Computed values

r2SCAN, harmonic run on LiZnF3 (space group No. 161) finished: root-mean-square displacement of F along one axis at 298 K by r2SCAN = 0.102 Å